Computed values

According to HSE06 (partly with r2SCAN force constants) + T-matrix and Boltzmann transport, a Rh_Si center in 3C-carborundum (F-43m, no. 216) (charge state +1, free-carrier scattering neglected, defect concentration 1 × 10²⁰ cm⁻³) (remark: the same calculation in r2SCAN missed its lab check on dopants that give free carriers; may not be converged in the phonon mesh; from a small supercell, whose images affect the defect strongly) has a lattice thermal conductivity κ_L at 300 K in the mass-only approximation for defect scattering of 229 W/(m K).